Computed values

amorphous InZnO_x (In/Zn = 1/1), O atom (bonded to 2 In and 2 Zn; to 2 In and 1 Zn without the defect; 2.70 Å from the defect) at interstitial H (charge -1; as H on metal; nearest metals Zn at 1.8 Å, In at 1.9 Å, Zn at 2.0 Å, Zn at 3.0 Å and In at 3.1 Å); r2SCAN (remark: such values missed their lab check; a learned potential made the glass; it may ionize in a larger cell; usually not the lowest form at this charge); C_Q(¹⁷O): -4.06 MHz; quadrupole asymmetry parameter η: 0.34